Calculated properties

Within HSE, MnIn2VCl6 [P-1] is found to have a magnitude of the largest Mn magnetic moment within atomic spheres of 4.49 Bohr magnetons and a magnitude of the largest V magnetic moment within atomic spheres of 2.54 Bohr magnetons. Within HSE, AlIrO4 [I41md] is found to have a magnitude of the largest Ir magnetic moment within atomic spheres of 0.74 Bohr magnetons and a magnitude of the largest O magnetic moment within atomic spheres of 0.12 Bohr magnetons. Sr2TiTaO6 [P-1] was studied in HSE, where its magnitude of the largest Ti magnetic moment within atomic spheres equals 0.66 Bohr magnetons. CoMnP2O8 [#1] was studied in HSE, where its magnitude of the largest Mn magnetic moment within atomic spheres equals 3.29 Bohr magnetons, its magnitude of the largest Co magnetic moment within atomic spheres equals 3.12 Bohr magnetons and its magnitude of the largest O magnetic moment within atomic spheres equals 0.11 Bohr magnetons. CoFe5P6O24 [#146] was studied in HSE, where its magnitude of the largest Fe magnetic moment within atomic spheres equals 4.16 Bohr magnetons, its magnitude of the largest Co magnetic moment within atomic spheres equals 3.10 Bohr magnetons and its magnitude of the largest O magnetic moment within atomic spheres equals 0.10 Bohr magnetons. Within HSE, RuCoYb2O6 [#2] is found to have a magnitude of the largest Co magnetic moment within atomic spheres of 2.56 Bohr magnetons, a magnitude of the largest Ru magnetic moment within atomic spheres of 1.14 Bohr magnetons and a magnitude of the largest Yb magnetic moment within atomic spheres of 0.98 Bohr magnetons. Ni2SrTeO6 [#146] was studied in HSE, where its magnitude of the largest Ni magnetic moment within atomic spheres equals 1.72 Bohr magnetons. Within HSE, CrMnI4 [#12] is found to have a magnitude of the largest Mn magnetic moment within atomic spheres of 4.59 Bohr magnetons and a magnitude of the largest Cr magnetic moment within atomic spheres of 3.71 Bohr magnetons. Within HSE, PtCuCl4 [#15] is found to have a magnitude of the largest Cu magnetic moment within atomic spheres of 0.68 Bohr magnetons. Within HSE, Rb2MoBr6 [Fm-3m] is found to have a magnitude of the largest Mo magnetic moment within atomic spheres of 1.51 Bohr magnetons. VNbO4 [#13] was studied in HSE, where its magnitude of the largest V magnetic moment within atomic spheres equals 1.52 Bohr magnetons. CuK2P4O12 [#9] was studied in HSE, where its magnitude of the largest Cu magnetic moment within atomic spheres equals 0.81 Bohr magnetons. Within HSE, Cs2CuMnI6 [I4/mmm] is found to have a magnitude of the largest Mn magnetic moment within atomic spheres of 4.47 Bohr magnetons and a magnitude of the largest Cu magnetic moment within atomic spheres of 0.30 Bohr magnetons. SnCrO2 [#166] was studied in HSE, where its magnitude of the largest Cr magnetic moment within atomic spheres equals 2.52 Bohr magnetons. Within HSE, AmMn3Ba4O12 [#166] is found to have a magnitude of the largest Am magnetic moment within atomic spheres of 4.49 Bohr magnetons and a magnitude of the largest Mn magnetic moment within atomic spheres of 2.60 Bohr magnetons. Within HSE, AuRbCsF6 [#8] is found to have a magnitude of the largest Au magnetic moment within atomic spheres of 0.40 Bohr magnetons and a magnitude of the largest F magnetic moment within atomic spheres of 0.23 Bohr magnetons. Within HSE, Ni3Mn2CrP6O24 [#1] is found to have a magnitude of the largest Mn magnetic moment within atomic spheres of 3.52 Bohr magnetons, a magnitude of the largest Cr magnetic moment within atomic spheres of 1.74 Bohr magnetons, a magnitude of the largest Ni magnetic moment within atomic spheres of 1.68 Bohr magnetons and a magnitude of the largest O magnetic moment within atomic spheres of 0.10 Bohr magnetons. NbHfSr2O6 [#12] was studied in HSE, where its magnitude of the largest Nb magnetic moment within atomic spheres equals 0.44 Bohr magnetons. Within HSE, CrGaGeO6 [#102] is found to have a magnitude of the largest Cr magnetic moment within atomic spheres of 1.10 Bohr magnetons. Within HSE, Cr5KO8 [#12] is found to have a magnitude of the largest Cr magnetic moment within atomic spheres of 2.44 Bohr magnetons. W2Cr3Mn3O16 [#1] was studied in HSE, where its magnitude of the largest Mn magnetic moment within atomic spheres equals 3.30 Bohr magnetons and its magnitude of the largest Cr magnetic moment within atomic spheres equals 2.43 Bohr magnetons. Within HSE, NiPtSnO6 [P42nm] is found to have a magnitude of the largest Ni magnetic moment within atomic spheres of 1.73 Bohr magnetons, a magnitude of the largest Pt magnetic moment within atomic spheres of 0.55 Bohr magnetons and a magnitude of the largest O magnetic moment within atomic spheres of 0.21 Bohr magnetons. Within HSE, Na2Ni(CO3)2 [R-3] is found to have a magnitude of the largest Ni magnetic moment within atomic spheres of 1.75 Bohr magnetons. C14H12CuN2O8S2 [P-1] was studied in HSE, where its magnitude of the largest Cu magnetic moment within atomic spheres equals 0.77 Bohr magnetons. Within HSE, Cs2NpO2Br4 [C2/m] is found to have a magnitude of the largest Np magnetic moment within atomic spheres of 0.83 Bohr magnetons. Within HSE, Ni5SbP6O24 [#146] is found to have a magnitude of the largest Ni magnetic moment within atomic spheres of 1.86 Bohr magnetons and a magnitude of the largest O magnetic moment within atomic spheres of 0.31 Bohr magnetons. HfNb2Se6 [C2/m] was studied in HSE, where its magnitude of the largest Nb magnetic moment within atomic spheres equals 0.29 Bohr magnetons. Within HSE, Cd2CuTeO6 [#12] is found to have a magnitude of the largest Cu magnetic moment within atomic spheres of 0.75 Bohr magnetons. NpInFeO6 [#102] was studied in HSE, where its magnitude of the largest Fe magnetic moment within atomic spheres equals 4.06 Bohr magnetons and its magnitude of the largest Np magnetic moment within atomic spheres equals 1.13 Bohr magnetons. Within HSE, MnLaSrSbO6 [#7] is found to have a magnitude of the largest Mn magnetic moment within atomic spheres of 4.22 Bohr magnetons. NbIr3Rb2O12 [#5] was studied in HSE, where its magnitude of the largest Ir magnetic moment within atomic spheres equals 1.01 Bohr magnetons and its magnitude of the largest O magnetic moment within atomic spheres equals 0.32 Bohr magnetons. Mn2S3O12 [#14] was studied in HSE, where its magnitude of the largest Mn magnetic moment within atomic spheres equals 3.36 Bohr magnetons.